formula; space group; system; functional; remark; result; observed
C (carbon); Fd3̄m; pressure: 1.5 GPa; LDA; -; B0 475 GPa; C (diamond, Fd-3m) at ambient pressure: bulk modulus 443 GPa (298 K)
Sc₃AlN₄; C2/m; -; PBEsol; doubtful: the gap is so narrow that the bands may be inverted; directionally averaged hole effective mass (harmonic mean) 0.397 m_0; -